compound  symmetry  case  theory  remark  total energy with respect to the P-3m1 configuration with 0% unlike-atom pairs [meV atom⁻¹]
HfVAlC  P-6m2  P3m1 order with 0% unlike pairs  optB88-vdW  doubtful: it includes the strain energy of another functional's geometry  5.013